DFT results

tetragonal La2ScTe2S2 (I4/mmm) / r2SCAN+rVV10 / V_zz(La) -2.91 ×10²¹ V/m² / η_Q(La) 0.00 / magnitude of C_Q(La) 14.5 MHz / position of the highest-frequency peak in the lanthanum NQR spectrum 3.11 MHz / V_zz(Sc) 6.06 ×10²¹ V/m² / η_Q(Sc) 0.00
orthorhombic TiSnS3 (Pnma) / r2SCAN+rVV10 / V_zz(Ti) -1.56 ×10²¹ V/m² / η_Q(Ti) 0.35 / magnitude of C_Q(Ti) 9.33 MHz / position of the highest-frequency peak in the titanium NQR spectrum 1.97 MHz / V_zz(Sn) -11.7 ×10²¹ V/m² / η_Q(Sn) 0.57